At the DD-PBE0 on HSE06 geometries level, Ba on Hf's site next to interstitial Cu in monoclinic HfO2 (space group P21/c) (charge 0, spin 1/2, about C1 symmetry, nucleus: Cu with 4 O at 1.90 to 1.93 Å and 2 Hf at 2.55 to 2.56 Å, part of the defect and with the most spin) (remark: not checked against measurements) shows a ⁶³Cu quadrupole coupling constant CQ of 14.5 MHz.

At the r2SCAN on HSE06 geometries level, Sn-site Cu in rutile tin dioxide (charge 0, spin 3/2, about C2v symmetry, nucleus: Cu with 6 O at 1.92 to 2.08 Å, part of the defect and with the most spin) (remark: not checked against measurements; the ground state is unsure) shows a ⁶³Cu quadrupole coupling constant CQ of -2.92 MHz.

According to r2SCAN on HSE06 geometries, Mg-site Cu in magnesium oxide (MgO) (charge +1, spin 1, about Oh symmetry, nucleus: Cu with 6 O at 2.03 Å, part of the defect and with the most spin) (remark: not checked against measurements) has a ⁶³Cu quadrupole coupling constant CQ of 0.00 MHz.

At the hybrid DFT (HSE06) level, a pair made of Al-site La and interstitial Cu in corundum (alumina) (charge +3, spin 1, about C1 symmetry, nucleus: Cu with 6 O at 1.87 to 1.93 Å and 1 Al at 2.27 Å, part of the defect and with the most spin) (remark: not checked against measurements) shows a ⁶³Cu quadrupole coupling constant CQ of 13.3 MHz and an asymmetry parameter η of 0.14.